Calculated properties

gas-phase DI process e⁻ + Ge(SH)₄ → 2e⁻ + Ge(SH)₃⁺ + SH | PBE0-D3(BJ)//ωB97X-D3(BJ) (remark: not checked against measurements) | Eth (thermochemical, 0 K) 10.06 eV
the gas-phase dissociative ionization e⁻ + Sb(NH2) → Sb + NH2⁺ + 2 e⁻ | CCSD(T)//ωB97X-D3(BJ) (remark: not checked against measurements; a ground state's spin is unsure) | Eth (thermochemical, 0 K) 13.38 eV
gas-phase DEA channel InH(NH₂) + e⁻ → InH + NH₂⁻ | B2GP-PLYP-D3(BJ)//ωB97X-D3(BJ) (remark: not checked against measurements) | Eth (thermochemical, 0 K) 0.97 eV
gas-phase dissociative electron attachment e⁻ + Me-amd → CH3NCCH3⁻ + NMe, parent molecule: the neutral radical of the N,N'-dimethylacetamidinato ligand | ωB97M-V//ωB97X-D3(BJ) (remark: not checked against measurements) | Eth (thermochemical, 0 K) 2.84 eV
gas-phase ion-pair formation e⁻ + Ti(vinyl)4 → Ti(vinyl)3⁺ + C2H3⁻ + e⁻ | PBE0-D3(BJ)//ωB97X-D3(BJ) (remark: not checked against measurements) | Eth (thermochemical, 0 K) 8.18 eV
electron-attachment-induced dissociation of gaseous ClF into F⁻ and a neutral chlorine atom | ωB97M-V//ωB97X-D3(BJ) (remark: not checked against measurements) | Eth (thermochemical, 0 K) -0.69 eV
gas-phase ion-pair formation e⁻ + Ru(PhEt)(C4H6) → Ru(C4H6)⁻ + PhEt⁺ + e⁻, PhEt: ethylbenzene, ligand: butadiene | B2GP-PLYP-D3(BJ)//ωB97X-D3(BJ) (remark: not checked against measurements) | Eth (thermochemical, 0 K) 11.88 eV
the gas-phase dissociative ionization e⁻ + SiF(OH)3 → Si(OH)3 + F⁺ + 2 e⁻ | CCSD(T)//ωB97X-D3(BJ) (remark: not checked against measurements) | Eth (thermochemical, 0 K) 24.43 eV